Li5NCl2 [No. 166], -0.75% uniaxial strain along [1-100] | DFT (r2SCAN) | lowest ω_opt(Γ) (< 0 if imaginary) 104.9 cm⁻¹ | ε∞ (isotropic average) 3.387 | polarization-averaged long-wavelength refractive index 1.841
B2AlAsSb2 [No. 156] | DFT (r2SCAN) | lowest ω_opt(Γ) (< 0 if imaginary) 74.22 cm⁻¹
PdNa2As2 [No. 63] | PET-OMat-S (machine-learned potential) | lowest ω_opt(Γ) (< 0 if imaginary) 36.72 cm⁻¹
Al3NP2 [P3m1] | DFT (LDA) | lowest ω_opt(Γ) (< 0 if imaginary) 92.04 cm⁻¹
Zn2CaO3 [No. 5] | SevenNet-l3i5 (machine-learned potential) | lowest ω_opt(Γ) (< 0 if imaginary) 105.9 cm⁻¹
cubic TaKO3, +1.6% biaxial strain in the (111) plane | DFT (PBE) | lowest ω_opt(Γ) (< 0 if imaginary) -147.4 cm⁻¹
SrBiO2I [Cmcm], -0.5% uniaxial strain along [100] | DFT (PBEsol) | lowest ω_opt(Γ) (< 0 if imaginary) 56.16 cm⁻¹
GeSi2 [No. 119], -1% biaxial strain in the (001) plane | GFN1-xTB (tight binding) | lowest ω_opt(Γ) (< 0 if imaginary) 80.62 cm⁻¹
NbTi2CP2 [No. 156] | SevenNet-l3i5 (machine-learned potential) | lowest ω_opt(Γ) (< 0 if imaginary) 102.7 cm⁻¹
In2GaAuSb4 [R3m] | PET-OMat-S (machine-learned potential) | lowest ω_opt(Γ) (< 0 if imaginary) 20.97 cm⁻¹
TiHfO4 [No. 11] | DFT (r2SCAN) | lowest ω_opt(Γ) (< 0 if imaginary) 16.01 cm⁻¹ | ε∞ (isotropic average) 3.345 | polarization-averaged long-wavelength refractive index 1.829 [experiment: TiHfO4 (orthorhombic, Pbcn): refractive index = 2.08 (film, at 550 nm, as deposited, XPS Hf:Ti 0.48:0.52)]
MoWSe4 [No. 187], +2.4% biaxial strain in the (0001) plane | PBE+D3(BJ) | lowest ω_opt(Γ) (< 0 if imaginary) 26.92 cm⁻¹
AlAuY [No. 216] | MACE-MPA-0 (machine-learned potential) | lowest ω_opt(Γ) (< 0 if imaginary) 124.3 cm⁻¹
MoS2, two-dimensional (2D) nanosheet, -0.5% uniaxial strain along a shortest lattice vector | Stillinger-Weber (force field) | lowest ω_opt(Γ) (< 0 if imaginary) 269.5 cm⁻¹
AuAgSn2 [P-6m2] | PET-OMat-S (machine-learned potential) | lowest ω_opt(Γ) (< 0 if imaginary) 35.97 cm⁻¹
CuGaSeTe [I212121] | DFT (LDA) | lowest ω_opt(Γ) (< 0 if imaginary) 59.23 cm⁻¹
LaOBiS2 [P4/nmm], +1.5% uniaxial strain along [110] | PET-MAD-S 1.6+D3(BJ) (machine-learned potential) | lowest ω_opt(Γ) (< 0 if imaginary) -50.16 cm⁻¹
SrGe2 [P-3m1] | PET-OMAD-S (machine-learned potential) | lowest ω_opt(Γ) (< 0 if imaginary) 120.7 cm⁻¹
IrRhO4 [No. 65], at 8 GPa | PET-OMAD-S (machine-learned potential) | lowest ω_opt(Γ) (< 0 if imaginary) 104.3 cm⁻¹
TaNbC2 [P-6m2], +1.6% biaxial strain in the (0001) plane, other dimensions held | DFT (PBE) | lowest ω_opt(Γ) (< 0 if imaginary) 196.1 cm⁻¹
TiO2 [No. 152] | DFT (PBE) | lowest ω_opt(Γ) (< 0 if imaginary) 30.93 cm⁻¹ | ε∞ (isotropic average) 3.658 | polarization-averaged long-wavelength refractive index 1.913 | Δn (ne − no) 0.036 [experiment: TiO2 (phase not stated): refractive index = 2.9 (at 488 nm, 298 K); TiO2 (rutile, P42/mnm): electronic permittivity = 7.37 (weighted mean over directions), size of the birefringence = 0.287 (visible)]
cubic BaTiO3 [Pm-3m] | DFT (PBEsol) (remark: doubtful) | lowest ω_opt(Γ) (< 0 if imaginary) -180.0 cm⁻¹
Lu4GaNbO10 [Cc] | SevenNet-0+D3(BJ) (machine-learned potential) | lowest ω_opt(Γ) (< 0 if imaginary) 48.13 cm⁻¹
GaPdLi2 [No. 216] | MACE-MPA-0 (machine-learned potential) | lowest ω_opt(Γ) (< 0 if imaginary) 138.8 cm⁻¹